According to DFT-r2SCAN, an In atom (bonded to 6 O; to 5 O without the defect; 2.72 Å from the defect) at interstitial H (charge +1; as a hydroxyl; nearest metals Zn at 2.4 Å, Zn at 2.5 Å, In at 2.7 Å, Ga at 3.5 Å and In at 3.6 Å) in low-density amorphous InGaZnO4 (5.24 g/cm³) (remark: such values missed their lab check, which had only other elements; a learned potential made the glass) has a ¹¹⁵In nuclear quadrupole coupling constant (C_Q) of -238 MHz and an asymmetry parameter of the nuclear quadrupole interaction of 0.72.